Formula	System	Theory	Remark	Potential energy change at 14.71 fs [eV]	Potential energy change at 27.79 fs [eV]	Potential energy change at 45.26 fs [eV]	Potential energy change at 63.25 fs [eV]	Potential energy change at 81.25 fs [eV]	Potential energy change at 102.25 fs [eV]
reconstructed clean m-HfO2(001) surface, subsequently with S substituted for O at 8.5 nm⁻²	recoil ejection of Hf from the surface, kick along the outward normal to the Hf atom, which has 2 Hf-O and 4 Hf-S bonds to the surface and lies 1.38 Å below the highest atom, 1.06 nm² cell at 0 K, one trajectory after a recoil of 14.1 eV	r²SCAN molecular dynamics	may be off, as the trajectory didn't conserve energy well	1.78	2.73	3.88	5.56	6.54	7.58